[HSE06 on r2SCAN geometries] amorphous In-Ga-Zn oxide (In:Ga:Zn = 2:1:3), In atom (bonded to 5 O at 2.05 to 2.28 Å), defect-free, quenched sample 4 (remark: such values missed their lab check, which had only other elements; a learned potential made the glass): ¹¹⁵In NQCC (C_Q) = -258 MHz
[HSE06 on r2SCAN geometries] amorphous InGaZnO_x (In/Ga/Zn molar ratio 3/1/1), In atom (bonded to 5 O at 2.09 to 2.16 Å), defect-free, melt-quenched sample 8 (remark: such values missed their lab check, which had only other elements; a learned potential made the glass): ¹¹⁵In NQCC (C_Q) = 247 MHz
[HSE06 on r2SCAN geometries] amorphous oxide of In and Ga in the atomic ratio 3:1, In atom (neighbours O at 2.04, 2.07, 2.09, 2.26 and 2.29 Å; nearest metal Ga at 3.09 Å; 2.31 Å from the defect) at an O vacancy (charge +2; the missing O was bonded to 2 In and 2 Ga; nearest metals Ga at 2.3 Å, In at 2.3 Å, Ga at 2.4 Å, In at 2.6 Å and Ga at 3.4 Å) (remark: such values missed their lab check, which had only other elements; a learned potential made the glass; includes a lasting rearrangement of the glass): ¹¹⁵In NQCC (C_Q) = -304 MHz, quadrupolar asymmetry = 0.54
[HSE06 on r2SCAN geometries] amorphous InGaZnO_x (In/Ga/Zn molar ratio 2/3/1), In atom (neighbours O at 2.01, 2.05, 2.05 and 2.14 Å; nearest metal Ga at 3.25 Å; 2.36 Å from the defect) at an O vacancy (charge +2; the missing O was bonded to 3 In; nearest metals In at 2.2 Å, In at 2.4 Å, In at 2.7 Å, Ga at 2.8 Å and Zn at 3.3 Å) (remark: such values missed their lab check, which had only other elements; a learned potential made the glass): ¹¹⁵In NQCC (C_Q) = 315 MHz, quadrupolar asymmetry = 0.41
[HSE06 on r2SCAN geometries] amorphous oxide of In and Zn in the atomic ratio 2:1, In atom (bonded to 4 O at 2.03 to 2.14 Å), defect-free, melt-quenched sample 5 (remark: such values missed their lab check, which had only other elements; a learned potential made the glass; the sign means little, as η is near 1): ¹¹⁵In NQCC (C_Q) = -407 MHz
[DFT-r2SCAN] am-In2O3, In atom (bonded to 5 O and 1 H; to 6 O without the defect; 2.17 Å from the defect) at an O vacancy holding two H (charge 0; as two H on metals; the missing O was bonded to 4 In; nearest metals In at 2.0 Å, In at 2.2 Å, In at 2.3 Å, In at 2.4 Å and In at 3.3 Å) (remark: such values missed their lab check, which had only other elements; a learned potential made the glass): ¹¹⁵In NQCC (C_Q) = 190 MHz, quadrupolar asymmetry = 0.70
[LAK on r2SCAN geometries] amorphous oxide of In and Zn in the atomic ratio 5:1, In atom (bonded to 5 O; 3.89 Å from the defect) at an O vacancy (charge 0; the missing O was bonded to 3 In and 1 Zn; nearest metals In at 2.1 Å, Zn at 2.1 Å, In at 2.1 Å, In at 2.4 Å and In at 3.8 Å) (remark: such values missed their lab check, which had only other elements; a learned potential made the glass; it may ionize in a larger cell): ¹¹⁵In NQCC (C_Q) = 148 MHz
[DFT-r2SCAN] amorphous InGaZnO_x (In/Ga/Zn molar ratio 4/1/1), In atom (bonded to 6 O; 2.97 Å from the defect) (the lower in coupling of 2 such) at interstitial H (charge -1; as a hydroxyl; nearest metals Zn at 2.4 Å, In at 2.5 Å, Zn at 2.7 Å, In at 2.8 Å and In at 3.0 Å) (remark: such values missed their lab check, which had only other elements; a learned potential made the glass; it may ionize in a larger cell; metals trap two of the electrons, and in HSE06 such forms are almost never as stable as charge +1): ¹¹⁵In NQCC (C_Q) = -154 MHz, quadrupolar asymmetry = 0.41
[HSE06 on r2SCAN geometries] amorphous In-Ga-Zn oxide (In:Ga:Zn = 10:1:1), In atom (neighbours O at 2.17, 2.20, 2.21, 2.29 and 2.31 Å; H at 1.81 Å; nearest metal In at 3.36 Å; 1.81 Å from the defect) at interstitial H (charge -1; as H on metal; nearest metals In at 1.8 Å, In at 2.6 Å, In at 2.9 Å, In at 3.0 Å and In at 3.1 Å) (remark: such values missed their lab check, which had only other elements; a learned potential made the glass; the structure isn't a minimum in HSE06; usually not the lowest form at this charge): ¹¹⁵In NQCC (C_Q) = -287 MHz, quadrupolar asymmetry = 0.55
[LAK on r2SCAN geometries] amorphous oxide of In and Ga in the atomic ratio 2:1, In atom (bonded to 5 O; to 6 O without the defect; 2.57 Å from the defect) at an O vacancy (charge +2; the missing O was bonded to 3 In and 1 Ga; nearest metals In at 2.4 Å, Ga at 2.5 Å, In at 2.5 Å, In at 2.6 Å and Ga at 3.3 Å) (remark: such values missed their lab check, which had only other elements; a learned potential made the glass; includes a lasting rearrangement of the glass; the sign means little, as η is near 1): ¹¹⁵In NQCC (C_Q) = 171 MHz
[LAK on r2SCAN geometries] amorphous InGaZnO_x (In/Ga/Zn molar ratio 3/2/1), In atom (bonded to 6 O; 3.75 Å from the defect) at an O vacancy (charge 0; the missing O was bonded to 1 In, 1 Ga and 1 Zn; nearest metals Zn at 1.6 Å, Ga at 1.6 Å, In at 2.2 Å, Ga at 3.2 Å and Ga at 3.7 Å) (remark: such values missed their lab check, which had only other elements; a learned potential made the glass): ¹¹⁵In NQCC (C_Q) = 241 MHz
[LAK on r2SCAN geometries] amorphous oxide of In and Zn in the atomic ratio 1:3, In atom (bonded to 4 O; 3.70 Å from the defect) at an O vacancy (charge +2; the missing O was bonded to 4 Zn; nearest metals Zn at 1.9 Å, Zn at 2.1 Å, Zn at 2.4 Å, Zn at 2.9 Å and Zn at 2.9 Å) (remark: such values missed their lab check, which had only other elements; a learned potential made the glass): ¹¹⁵In NQCC (C_Q) = -235 MHz
[HSE06 on r2SCAN geometries] amorphous InGaZnO_x (In/Ga/Zn molar ratio 5/1/6), In atom (with a share of the trapped electrons; neighbours O at 2.15, 2.18, 2.20, 2.27 and 2.31 Å; nearest metal Zn at 2.62 Å; 2.53 Å from the defect) at interstitial H (charge -1; as a hydroxyl; nearest metals Ga at 2.4 Å, In at 2.5 Å, Ga at 2.5 Å, Zn at 2.6 Å and Zn at 2.6 Å) (remark: such values missed their lab check, which had only other elements; a learned potential made the glass; it may ionize in a larger cell; metals trap two of the electrons, and in HSE06 such forms are almost never as stable as charge +1; includes a lasting rearrangement of the glass): ¹¹⁵In NQCC (C_Q) = -176 MHz, quadrupolar asymmetry = 0.44
[HSE06 on r2SCAN geometries] amorphous In-Ga oxide (In:Ga = 1:2), In atom (bonded to 6 O; 3.98 Å from the defect) at interstitial H (charge -1; as a hydroxyl; nearest metals In at 2.5 Å, In at 2.5 Å, Ga at 2.5 Å, Ga at 2.6 Å and In at 2.6 Å) (remark: such values missed their lab check, which had only other elements; a learned potential made the glass; metals trap two of the electrons, and in HSE06 such forms are almost never as stable as charge +1): ¹¹⁵In NQCC (C_Q) = 289 MHz